Crystal; System; Theory; Remark; Valence band maximum below the vacuum level [eV]
Sb2S3 (antimony(III) sulfide); freestanding sheet, biaxial in-plane strain ε = +0.5%; SCAN; -; 6.08
SbInSe2Te; freestanding sheet; hybrid DFT (HSE06); doubtful; 5.00
NiO8Cl2; sheet, -0.5% biaxial strain in its plane; RPBE+U; -; 8.76
Sb4S3SeTe2; freestanding sheet, +2.4% in-plane uniaxial strain perpendicular to the shortest lattice vector; DFT-LDA; doubtful; 5.39
GaGe2SbS5; freestanding sheet; hybrid DFT (HSE06); doubtful; 5.25
CdF2; sheet, +3% biaxial strain in its plane; DFT (r2SCAN); -; 8.92
Ga6TeSe3S2; freestanding sheet; DFT (PBE); doubtful; 5.97
GeSb2Te4 (GST124); freestanding sheet; DFT (PBE); doubtful; 5.14
cadmium manganese chloride (CdMnCl4); freestanding sheet, ΔL/L_0 = +2% along the in-plane direction orthogonal to a shortest lattice vector, other dimensions clamped; PBE+U; -; 7.27
Ge2PBr; freestanding sheet, biaxial in-plane strain ε = -2.4%; DFT (r2SCAN); -; 5.54
ZnH2O2; sheet; DFT (PBEsol); -; 3.76
ScTeCl; sheet, +3.6% uniaxial strain in its plane, at right angles to a shortest lattice vector, other dimensions held; DFT (PBE); -; 6.87